pristine Mo(110) compared to a-SiO$_2$ with a surface OH density of 4.1 per nm², initial uptake of bis(tert-butylimido)bis(dimethylamido)molybdenum after the inhibitor 3-hexyne (100 Pa; a full layer wherever it stays), precursor gas at 10 Pa; transition-state theory on optB88-vdW//r2SCAN+rVV10 (no better than guessing on published processes) (remark: r2SCAN+rVV10 missed its lab check on sticking probabilities; first steps on ideal surfaces, not a film's selectivity; one patch of a glass that a learned potential made; the slab has a lower form; this approach missed its lab check on selectivity; uptake on Mo(110) is rough; uptake on SiO2 may be too high); log10[uptake rate on Mo(110) / uptake rate on SiO$_2$] at 150 °C: -44.8; log10[uptake rate on Mo(110) / uptake rate on SiO$_2$] at 250 °C: -38.4; log10[uptake rate on Mo(110) / uptake rate on SiO$_2$] at 350 °C: -34.0